At the r²SCAN level, the (B$_\text{Si}$ + Li$_\text{i}$) complex in low quartz (silicon(IV) oxide) (charge state 0) shows a Bader charge of O (mean over 2 atoms 1.2 Å from the defect's centre) of -1.61 e, a Bader charge of O (mean over 2 atoms 2.3 Å from the defect's centre) of -1.61 e, a Bader charge of Si (mean over 2 atoms 2.8 Å from the defect's centre) of 3.23 e, a Bader charge of O (mean over 2 atoms 3.1 Å from the defect's centre) of -1.63 e, a Bader charge of O (one atom 3.2 Å from the defect's centre) of -1.62 e and a Bader charge of Si (mean over 4 atoms 3.6 Å from the defect's centre) of 3.23 e. According to r²SCAN, the (Sn$_\text{Ga}$ + V$_\text{Zn}$) complex in monoclinic indium gallium zinc oxide (InGaZnO$_{4}$) in P2/m (Ga and Zn ordered in rows, charge -1, atom: O with 1 Ga at 1.85 Å, 1 Zn at 1.95 Å and 1 Sn at 2.04 Å, 2.0 Å from the defect) has a Bader charge of O (ground state) of -1.27 e and a change in the Bader charge of O (from the perfect crystal) of 0.03 e.